zinc-blende GaAs (space group F-43m), Cr on Ga's site, charge 0, spin 3/2, about C3v symmetry, nucleus: As with 4 Ga at 2.45 Å, 6.25 Å from the atom with the most spin, mean of 3 alike / PBEsol on HSE06 geometries (remark: rough, as it's sensitive to the k-mesh) / arsenic-75 quadrupolar coupling constant CQ 6.20 MHz